According to HSE, huntite-type LuAl$_3$(BO$_3$)$_4$ has a theoretical band gap of 7.71 eV.
According to HSE, CoN$_2$F$_2$ (P-3m1) has a theoretical band gap of 5.20 eV.
At the HSE level, AgHgF$_3$ (R3c) shows a theoretical band gap of 1.65 eV.
At the HSE level, TlCl2 (I41/a) shows a theoretical band gap of 2.97 eV.
According to HSE, Rb2Mn2USe6 (C2/m) has a theoretical band gap of 0.00 eV.
At the HSE level, lithium yttrium double molybdate (LiYMo$_2$O$_8$) (P-1) shows a theoretical band gap of 4.70 eV.
According to HSE, manganese gallium oxide (MnGa$_2$O$_4$) (Imma) has a theoretical band gap of 1.38 eV.
At the HSE level, Y$_4$N$_2$Se$_2$S (C2/m) shows a theoretical band gap of 2.38 eV.